With PBEsol on HSE06 geometries, we obtain for Cu on Hf's site in HfZrO4 (space group Pc) (polar orthorhombic phase, Hf and Zr in alternate (001) planes, charge 0, spin 3/2, about C1 symmetry, nucleus: Hf with 7 O at 2.01 to 2.36 Å, 4.01 Å from the atom with the most spin) (remark: hardly checked against measurements for such a metal; a lower, rearranged state exists; the isotropic part lacks core polarization) an isotropic component of the ¹⁷⁷Hf hyperfine tensor of -3.45 MHz and a ¹⁷⁷Hf anisotropic hyperfine parameter b (A∥ = a + 2b) of 0.00 MHz. Calculations on rutile-phase TiO<sub>2</sub> ((100) film strained 50% of the way to the lattice of SnO2, space group Pnn2, the ideal rutile cell's axes) with LDA (remark: not checked against measurements; undoped rutile TiO2 comes out much too soft) yield an average polar displacement of Ti along a of 0.000 Å, an average polar displacement of Ti along b of 0.000 Å and an average c-axis polar displacement of titanium atoms of 0.155 Å. Calculations on gaseous Cu2(C10H17N2)2 in the saturated vapor over solid Cu2(C10H17N2)2 (C10H17N2 has SMILES CC1(C)CC2CC(C)(C)[N-]C2=N1) (molecular crystal, space group Pbca, Z = 4) with PBE0-D4//rev-vdW-DF2 (remark: the same calculation in rev-vdW-DF2 missed its lab check on differences between like compounds; melting and decomposition are ignored; this method overstates metal-organics' vapor pressures, on average over tenfold) yield a mole fraction in the saturated vapor at a total pressure of 1 Torr of 1. With CCSD(T)//ωB97X-D3(BJ), we obtain for the gas-phase dissociative ionization e⁻ + GaMe2(NMe2) → GaMe2 + NMe2⁺ + 2 e⁻ (remark: not checked against measurements; a ground state's spin is unsure; the ion is taken intact, though it has a lower isomer) a thermodynamic threshold (T = 0 K) of 12.51 eV. Calculations on aqueous [Fe(H3SiO4)(H2O)5]²⁺ (octahedral, sextet, ligand bound by 1 O, protonated at O ×3; ligand, in any protonation state: silicate) with B3LYP-D4/C-PCM with 12 explicit outer waters yield an avg. d(Fe–O_ligand) of 1.831 Å, an average Fe–OH₂ bond length of 2.096 Å, a hydrogen-bond number N<sub>HB</sub> (donor: solute, acceptor: outer waters) of 12 and a number of solute–outer water hydrogen bonds with the solute as acceptor of 4. Calculations on the gas-phase reaction AlMe3(SMe2) → AlMe3 + Me2S with a collision-limit estimate on PBE0-D3(BJ) (remark: not checked against measurements) yield a log10 of the upper-bound first-order rate constant (s⁻¹) in the high-pressure limit at 200 °C of 9.5, a log10 of the upper-bound first-order rate constant (s⁻¹) in the high-pressure limit at 300 °C of 10.9 and a log10 of the upper-bound first-order rate constant (s⁻¹) in the high-pressure limit at 400 °C of 11.8. With transition-state theory on rev-vdW-DF2//r²SCAN+rVV10, we obtain for the reaction O-H* + HfI4 → O-HfI3* + HI on amorphous Ta<sub>2</sub>O<sub>5</sub> surface bearing 4.7 OH groups per nm² (in-plane cell area 1.27 nm², pressure of the gas 10 Pa) (remark: this method missed its lab check on sticking probabilities; includes a surface proton's move; one patch of a glass that a learned potential made; the slab has a lower form) a common logarithm of the net per-site reaction rate in s⁻¹ at 150 °C, competition from other reactions ignored of 2.2, a common logarithm of the net per-site reaction rate in s⁻¹ at 250 °C, competition from other reactions ignored of 3.6, a common logarithm of the net per-site reaction rate in s⁻¹ at 350 °C, competition from other reactions ignored of 3.9 and a common logarithm of the net per-site reaction rate in s⁻¹ at 450 °C, competition from other reactions ignored of 3.9. Calculations on cobalt cluster (n = 3) on a monolayer MoSe<sub>2</sub> support (lowest total energy among the structures sampled, no cluster-surface reaction) with r²SCAN+rVV10 (remark: this method missed its lab check; rests on an intact structure that is metastable against reacting with the surface) yield a cluster binding energy per atom vs. separated adatoms on the surface (positive = bound) of 0.44 eV and a cluster binding energy per atom with respect to atoms in vacuum (> 0 if bound) of 2.43 eV. With r²SCAN + spin-orbit coupling, we obtain for Pd2In3 (space group P-3m1) (remark: not checked against measurements) a ρλ along the a axis at constant λ of 13.3 ×10⁻¹⁶ Ω m², a resistivity–mean free path product for transport along c, constant-λ approximation of 19.6 ×10⁻¹⁶ Ω m² and an orientation-averaged ρ₀λ figure of merit in the constant-mean-free-path approximation of 14.9 ×10⁻¹⁶ Ω m². Calculations on cyclo[C(CH(CH<sub>3</sub>)<sub>2</sub>)CH<sub>2</sub>CH<sub>2</sub>CH(CH<sub>3</sub>)CHCH]* on Ru(10-11) with rev-vdW-DF2 yield a Bader net charge Q<sub>ads</sub> of -0.36 e, a ΔΦ (after minus before adsorption) at one adsorbate per 1.59 nm² of -0.93 eV and a maximum harmonic vibrational wavenumber of the adsorbate of 3011 cm-1. With r²SCAN-D4//ωB97X-D3(BJ), we obtain for the gas-phase ion-pair formation e⁻ + Ti(OMe)4(OH2) → Ti(OMe)4⁻ + H2O⁺ + e⁻ (remark: not checked against measurements) a thermodynamic threshold (T = 0 K) of 12.67 eV. With r²SCAN+rVV10, we obtain for La- and Mo-codoped o-HfO<sub>2</sub> (Pca2₁), La at 12.5% and Mo at 6.25% of the cation sublattice (unstressed, one Hf<sub>26</sub>La<sub>4</sub>Mo<sub>2</sub>O<sub>64</sub> SQS, +P to −P along the lowest unconstrained path located, 32 f.u. switched) (remark: not checked against measurements; the path passes a structure below both polar states) an activation barrier for ferroelectric switching of 17.9 meV per formula unit. With LAK, we obtain for O interstitial in an Pt(111)-electroded amorphous Al<sub>2</sub>O<sub>3</sub> stack (distance to the outermost electrode plane 1.2 Å, interface 1, sheet density 9.9×10¹³ cm⁻²) (remark: one site in one model; run without spin) a number of electrons donated to the metal gate by the defect, Bader partitioning of -1.06 and a Bader partial charge of O of -1.13 e. Calculations on the reaction O-H* + EtI → O-C2H5* + HI (EtI = iodoethane) on amorphous SiO<sub>2</sub> surface bearing 4.1 OH groups per nm² (1.45 nm² supercell) with r²SCAN+rVV10 (remark: not checked against measurements; one patch of a glass that a learned potential made; the slab has a lower form) yield a ΔE<sub>r</sub> for forming the adsorbed products from the non-interacting reactants of -0.17 eV, an energy of the separated products relative to the separated reactants of 0.35 eV and an energy required to desorb the gaseous product of 0.52 eV. Calculations on the reaction H2(g) + CH3* → H* + CH4(g) (exchange with a surface group; the molecule's H atom bonds to the surface group's C atom, and the rest of the molecule stays on the surface) at a surface In atom on otherwise clean mixed-dimer InP(001)-(2×4) surface (adjacent P-H group, surface supercell of 2.77 nm²) with rev-vdW-DF2//r²SCAN+rVV10 (remark: not checked against measurements) yield an adsorption energy before reaction, E(adsorbed) − E(separated) of -0.05 eV, an overall reaction energy, from separated reactants to separated products of -0.41 eV, a reaction energy ΔE, separated reactants → adsorbed products (before desorption) of -0.51 eV and an energy of desorption of the gaseous product of 0.10 eV. Calculations on the electron-induced heterolytic cleavage GeH<sub>3</sub>(NiPr<sub>2</sub>) → GeH<sub>2</sub>(NiPr<sub>2</sub>)⁺ + H⁻ in the gas phase with PBE0-D3(BJ)//ωB97X-D3(BJ) (remark: not checked against measurements) yield a thermodynamic threshold (T = 0 K) of 8.79 eV. Calculations on gaseous BHF (name: fluorohydridoboron) with ωB97X-D3(BJ) yield an interatomic distance d(B-H) of 1.207 Å, an interatomic distance d(B-F) of 1.308 Å and an angle subtended at B by F and H of 121 deg. With ωB97M-V/SMD//B3LYP-D4, we obtain for the second intermediate in the aqueous cleavage of the Si-C bond of SiF3-CH3 (a cluster model of a low-k organosilicate) by water (helped by ethylenediamine) (3 further explicit waters, etchant at 1 mol/L, associative path; at this point: adduct) a Si-C Wiberg bond order (bond to the leaving group) of 0.70, an IAO partial charge of the central Si of 1.82 e and an IAO atomic charge on the departing C atom of -0.92 e. Calculations on wurtzite Al<sub>0.75</sub>Sc<sub>0.25</sub>N:Si with 6.25% cation-site substitution and 2.08% of cation sites vacant for charge compensation (unstressed single-domain crystal, disorder represented by a single Al<sub>32</sub>Sc<sub>12</sub>Si<sub>3</sub>N<sub>48</sub> quasirandom cell) with LDA (remark: not checked against measurements) yield a piezoelectric coefficient e<sub>33</sub> of 2.47 C m⁻², a piezoelectric coefficient e<sub>31</sub> of -0.64 C m⁻², a piezoelectric coefficient e<sub>15</sub> of -0.30 C m⁻² and an e31,f of -2.02 C m⁻². Calculations on an O atom (bonded to 1 In, 2 Ga and 1 Zn; 3.12 Å from the defect) at an O vacancy holding one H (charge -1; as H on metal; the missing O was bonded to 1 In, 1 Ga and 1 Zn; nearest metals Zn at 1.6 Å, Ga at 2.1 Å, In at 2.7 Å, In at 3.6 Å and In at 3.7 Å) in low-density non-crystalline InGaZnO<sub>4</sub> (mass density 5.24 g/cm³) with HSE06 on r²SCAN geometries (remark: such values missed their lab check; a learned potential made the glass; metals trap two of the electrons, and in HSE06 such forms are almost never as stable as charge +1; includes a lasting rearrangement of the glass) yield a ¹⁷O quadrupolar coupling constant C_Q of 2.45 MHz. Calculations on a ruthenium substitutional on aluminum (Ru<sub>Al</sub>) in corundum (Al<sub>2</sub>O<sub>3</sub>) (-1 charge state, 1 × 10²⁰ defects per cm³, excluding scattering by free carriers, isotropic average) with r²SCAN + T-matrix and Boltzmann transport (remark: this method missed its lab check on dopants that give free carriers; the defect's scattering is probably a little low) yield a lattice thermal conductivity κ<sub>L</sub> at 300 K for a boundary mean free path of 20 nm of 10.9 W/m-K, a lattice thermal conductivity κ<sub>L</sub> at 300 K for a boundary mean free path of 100 nm of 16.8 W/m-K and a lattice thermal conductivity κ<sub>L</sub> at 300 K for a boundary mean free path of 1000 nm of 24.4 W/m-K. Calculations on the reaction Al-O + H2O → Al-OH + H-O of one molecule with one Al-O bond in MgAl<sub>2</sub>O<sub>4</sub> (amorphous) (for one 1.84 Å Al–O bond chosen for a low-energy transition state, attacked Al bonded to 5 O, leaving O bonded to 2 Al and 1 Mg at 94° and 141° to that bond) with r²SCAN+rVV10 (remark: a learned potential made the glass; other bonds change too; leaves out any barrier to the bond's final parting) yield a zero-point vibrational energy (ZPVE) correction to the saddle-point energy relative to the free molecule and the gas-free glass of 0.02 eV. With scalar-relativistic LDA, we obtain for a neutral Cd atom interacting with a neutral La atom in vacuum (lowest state found, referenced to the free atoms) (remark: not checked against measurements) an interaction energy ΔE<sub>int</sub> at 1.4 Å of 52.50 eV, an interaction energy ΔE<sub>int</sub> at 1.5 Å of 36.06 eV, an interaction energy ΔE<sub>int</sub> at 1.6 Å of 24.95 eV, an interaction energy ΔE<sub>int</sub> at 1.8 Å of 11.90 eV, an interaction energy ΔE<sub>int</sub> at 2 Å of 5.396 eV and an interaction energy ΔE<sub>int</sub> at 2.2 Å of 2.109 eV. Calculations on the reaction O-H* + HfCpCl3 → O-Hf(C5H5)Cl2* + HCl (HfCpCl3 = trichloro(cyclopentadienyl)hafnium) on amorphous TiO<sub>2</sub> surface bearing 4.1 OH groups per nm² (in-plane cell area 1.46 nm², pressure of the gas 10 Pa) with transition-state theory on HSE06-D3(BJ)//r²SCAN+rVV10 (remark: r2SCAN+rVV10 missed its lab check on sticking probabilities; one patch of a glass that a learned potential made; with estimated vibrations) yield a common logarithm of the net per-site reaction rate in s⁻¹ at 150 °C, competition from other reactions ignored of 4.1, a common logarithm of the net per-site reaction rate in s⁻¹ at 250 °C, competition from other reactions ignored of 4.1, a common logarithm of the net per-site reaction rate in s⁻¹ at 350 °C, competition from other reactions ignored of 4.1 and a common logarithm of the net per-site reaction rate in s⁻¹ at 450 °C, competition from other reactions ignored of 4.0. Calculations on w-GaN with a 180° domain wall on (10-10) (zigzag inversion domain boundary of IDB* type, (0001) biaxial strain of -2%) with r2SCAN (remark: not checked against measurements) yield a domain wall energy of 360.4 mJ/m², a domain-wall motion barrier per unit wall area of 649.9 mJ/m² and a polarisation difference between the two domains separated by the wall of 283.6 μC/cm². Calculations on the aqueous cleavage of the Si-N bond of SiH-NH at a corner of the cage Si4(NH)6, whose other corners bear H (a cluster model of silicon nitride) by acid hydrolysis with H3O⁺ (3 further explicit waters, etchant at 1 mol/L, associative path) with ωB97M-V/SMD//B3LYP-D4 (remark: this method missed its lab check) yield a complexation free energy at 25 °C (reactant complex minus separated reactants) of -8.1 kJ mol⁻¹, a relative Gibbs energy of intermediate 1 (adduct, 25 °C, separated reactants = 0) of -22.4 kJ mol⁻¹, a ΔG‡ of the second TS (Si–N scission with H transfer, 25 °C) measured from the separated reactants of -24.3 kJ mol⁻¹ and a Gibbs energy ΔG of the post-reactive complex relative to the reactants at infinite separation (25 °C) of -116.3 kJ mol⁻¹. Calculations on the band of the wag of CH2 bonded to C and Zn (mixed with the rock of CH3 bonded to C; one mode per cell) at the reacting site after the step O-H* + ZnEt2 → O-ZnEt* + C2H6 on hydroxylated m-HfO<sub>2</sub>(-111) with 2.3 terminal and 2.3 bridging OH groups per nm² (cell area 1.3 nm²) with PBEsol (remark: not checked against measurements; the product may have lower forms) yield an IR intensity per cell with the field normal to the surface of 1.8 km/mol. With transition-state theory on HSE06-D3(BJ)//r²SCAN+rVV10, we obtain for (benzene)(1,3-cyclohexadiene)ruthenium adsorbed on amorphous WO<sub>3</sub> slab with a surface OH density of 4.1 per nm², modeling the native oxide on tungsten (1.46 nm² supercell) (remark: not checked against measurements; one patch of a glass that a learned potential made) an Arrhenius activation energy of molecular desorption at 250 °C of 0.78 eV, a lg(k<sub>des</sub>/s⁻¹), molecular desorption, T = 150 °C of 8.7, a lg(k<sub>des</sub>/s⁻¹), molecular desorption, T = 250 °C of 10.5, a lg(k<sub>des</sub>/s⁻¹), molecular desorption, T = 350 °C of 11.7 and a lg(k<sub>des</sub>/s⁻¹), molecular desorption, T = 450 °C of 12.6. With HSE06, we obtain for a germanium substitutional on beryllium (Ge<sub>Be</sub>) in alpha-BeO (net charge +2 e) a Ge–O distance to the 3 nearest O neighbors of 1.75 Å, a stretching force constant between germanium and each of its 3 nearest oxygen atoms of 25.2 eV/Å², a separation between germanium and its 4th closest neighboring oxygen atom of 1.76 Å and a k<sub>stretch</sub>(Ge–O) for the 4th nearest O of 22.6 eV/Å². Calculations on the reaction Si-CH3 + NH3 → Si-NH2 + CH4 of one molecule with one Si-CH3 bond in amorphous hydrogenated silicon carbonitride (a-SiCN:H) containing 39 at.% hydrogen (Si<sub>36</sub>N<sub>22</sub>C<sub>28</sub>H<sub>54</sub> model) (lowest value found among bonds of this type) with rev-vdW-DF2 on r²SCAN+rVV10 geometries (remark: the same calculation in r2SCAN+rVV10 missed its lab check on reaction energies; the glass is a bond-switching model) yield a reaction energy (relative to the gas-phase molecule and pristine glass, by-product in the gas phase, negative if exothermic) of -0.94 eV. Calculations on Ni<sub>5</sub>Al<sub>3</sub> (space group Cmmm, No. 65) (Al content 0.2 at.% above stoichiometry, b axis longer than a) with r²SCAN + dilute-defect thermodynamics (remark: this method missed its lab check on diffusion in compounds; a lower path may exist) yield a Q<sub>2V</sub>,eff (∥ c, 300 °C), E<sub>f</sub>,2V + E<sub>m</sub>,2V of 3.86 eV and a c-axis effective activation energy for diffusion mediated by Al interstitials at 300 °C, E<sub>f</sub> + E<sub>m</sub> of 5.32 eV. With CCSD(T)//ωB97X-D3(BJ), we obtain for the gas-phase dissociative ionization e⁻ + Sn(O)Me → SnMe + O⁺ + 2 e⁻ (remark: not checked against measurements) a thermodynamic threshold (T = 0 K) of 17.16 eV.